[DFT (r2SCAN)] ScZrBi [P4/nmm]: electronic density of states N(EF) with SO coupling = 0.87 per eV per atom